Calculated properties

| compound | system | method | remark | result |
|---|---|---|---|---|
| Si(111) with every top Si atom bearing a single F | etch step (*Si)3Si• + CHF3(g) → (*Si)3SiF + CHF2(g) (the dangling bond taking F from CHF3), cell area 1.15 nm² | r2SCAN+rVV10 | - | ZPE correction to E_a (from the adsorbed state) -0.07 eV; ZPE correction to the transition-state energy (vs. separated reactants) -0.05 eV; ZPE correction to E_ads before reaction 0.02 eV; reaction ZPE change, ΔZPE_rxn (separated products minus separated reactants) -0.09 eV |
| non-crystalline SiO2 carrying 4.1 Si-CH3 moieties per nm² | etch step (*O)3Si(CH3) + HF(g) + NH3(g) → (*O)3SiF + CH4(g) + NH3(g) (HF replacing CH3, with NH3 as the proton's relay), surface Si with pre-reaction bonds to O of 1.62, 1.64 and 1.67 Å and to C of 1.85 Å, of which the 1.85 Å one breaks, lateral cell area 1.45 nm² | r2SCAN+rVV10 | one patch of a glass that a learned potential made; one site of one small amorphous model | barrier ZPE correction (referenced to the adsorbed initial state) -0.06 eV; zero-point energy correction to the TS energy with respect to the isolated reactants 0.10 eV; ΔE_ZPE (coadsorption of both molecules, before reaction) 0.16 eV |